First-principles data

We ran DFT (r2SCAN) on Zr5N2 in #15 and found that its E_f is -1.2 eV atom⁻¹.
We ran r2SCAN+rVV10 with HSE06 band edges on PdSe2 on SnS2 (remark: this method failed a lab check: barrier for holes) and found that its valence band offset of the bottom layer with respect to the top layer is -1.36 eV.
We ran r2SCAN+rVV10 with HSE06 band edges on β-ZrMo2O8 (001) with a cubic TlBr (110) overlayer and found that its valence band offset of the film with respect to the substrate is 2.76 eV and its conduction band offset of the film with respect to the substrate is 0.284 eV.
We ran r2SCAN+rVV10 on hexagonal Pd2Si (11-21) on a cubic ScSb (100) substrate and found that its ideal work of separation (W_sep) is 1.58 J/m2, its shortest interatomic distance across the interface is 2.63 Å and its contact potential is 0.786 eV.
We ran r2SCAN+rVV10 on fluorite CaF2 (110) on a tetragonal AlGaAs2 (100) [zincblende (110)] substrate and found that its ideal work of separation (W_sep) is 1.21 J/m2, its shortest interatomic distance across the interface is 1.81 Å and its potential step due to the interface dipole is -2.59 eV.
When the (102) surface of EuRuSi2 in P21/m is calculated with DFT (r2SCAN), the surface energy per unit area is 1.4 J/m2.
We ran r2SCAN+rVV10 on Fm-3m MgO(100) on P4/nmm AgLaOS(001), fit 2 and found that its shortest interatomic distance across the interface is 2.38 Å.
When a cubic RuAl (100)/orthorhombic La4O4Se3 (100) Schottky contact is calculated with r2SCAN+rVV10 with HSE06 band edges (remark: this method failed a lab check: a barrier's change between two metals on one substrate), the Schottky barrier height for electrons is 1.07 eV and the Schottky barrier height for holes is 1.16 eV.
When P63mc GaN(10-10) on C2/c ZnSiO3(100) is calculated with r2SCAN+rVV10 with HSE06 band edges, the valence band offset of the film with respect to the substrate is 1.64 eV and the conduction band offset of the film with respect to the substrate is -0.707 eV.
When tetragonal NiF2 (110) with a trigonal TiS2 (0001) overlayer is calculated with r2SCAN+rVV10 with HSE06 band edges, the valence band offset of the film with respect to the substrate is 2.97 eV and the conduction band offset of the film with respect to the substrate is -2.41 eV.
When P42/mnm IrO2(100) on P63/mmc GaSe(0001), fit 2 is calculated with r2SCAN+rVV10 (remark: this method failed a lab check: work of separation), the ideal work of separation (W_sep) is 0.547 J/m2.
When C15 NdPt2 (110) on a hexagonal Hf5Al3N (10-10) substrate is calculated with r2SCAN+rVV10, the ideal work of separation (W_sep) is 3.75 J/m2, the shortest interatomic distance across the interface is 2.67 Å and the contact potential is -0.524 eV.
When the GaAsSb (Sb content 87.5%)/InGaAs (In content 93.75%) heterojunction, strained to InAs (001) is calculated with HSE06 + SOC, the conduction band offset of the second layer with respect to the first layer is -0.736 eV, the valence band offset of the first layer with respect to the second layer is 0.526 eV, the calculated Eg(first layer) is 0.487 eV and the calculated Eg(second layer) is 0.277 eV.
When 1L MoS2/CuZn (110) is calculated with r2SCAN+rVV10, the work of adhesion W_adh for rigid separation is 0.660 J/m2, the vertical separation dz at the interface is 2.48 Å, the contact work function is 4.77 eV and the sheet-induced vacuum level shift is -0.0571 eV.
When trigonal SrSb2O6 (11-20) on a tetragonal CuGaS2 (103) substrate is calculated with r2SCAN+rVV10, the ideal work of separation (W_sep) is 1.40 J/m2, the shortest interatomic distance across the interface is 1.70 Å and the potential step due to the interface dipole is -1.31 eV.
When Ti3SiC2 in contact with Si (001) is calculated with DFT (r2SCAN), the areal energy density of the interface is 1.28 J/m2.
We ran DFT (r2SCAN) on Gd on Si(111) and found that its areal energy density of the interface is -1.72 J/m2.
We ran r2SCAN+rVV10 with HSE06 band edges on a hexagonal WC (10-10)/orthorhombic BaPbO3 (121) Schottky contact (remark: this method failed a lab check: a barrier's change between two metals on one substrate) and found that its Schottky barrier height for electrons is -1.03 eV and its Schottky barrier height for holes is 1.55 eV.
When tetragonal Cu2CdSnS4 (001) on a cubic LiBr (100) substrate is calculated with r2SCAN+rVV10, the ideal work of separation (W_sep) is 0.422 J/m2, the shortest interatomic distance across the interface is 2.71 Å and the potential step due to the interface dipole is 0.279 eV.
We ran HSE06 + SOC on the InGaAs (In content 37.5%)/InGaAs (In content 62.5%) heterojunction, strained to InP (001) and found that its conduction band offset of the second layer with respect to the first layer is -0.0792 eV, its valence band offset of the first layer with respect to the second layer is 0.0132 eV, its calculated Eg(first layer) is 0.602 eV and its calculated Eg(second layer) is 0.536 eV.
We ran HSE06 + SOC on the GaSb/In0.4375Al0.5625As0.5Sb0.5 heterojunction, strained to GaSb (001) and found that its conduction band offset of the second layer with respect to the first layer is 0.0241 eV, its valence band offset of the first layer with respect to the second layer is 0.504 eV, its calculated Eg(first layer) is 0.589 eV and its calculated Eg(second layer) is 1.12 eV.
When Lu3BC3 in Cmcm is calculated with r2SCAN+rVV10, the ρ is 9.92 g/cm3, the energy relative to the most stable decomposition products is -40 meV/atom, the cohesive energy Ec is 6.84 eV atom⁻¹ and the density of states at the Fermi level is 0.11 per eV per atom.
When hexagonal C (0001) on an orthorhombic GeS (100) substrate is calculated with r2SCAN+rVV10 (remark: this method failed a lab check: work of separation), the ideal work of separation (W_sep) is 0.360 J/m2.
We ran r2SCAN+rVV10 on P63/mmc WB2(0001) on Im-3m W(111), fit 3 and found that its ideal work of separation (W_sep) is 4.80 J/m2, its shortest interatomic distance across the interface is 2.50 Å and its contact potential is 0.692 eV.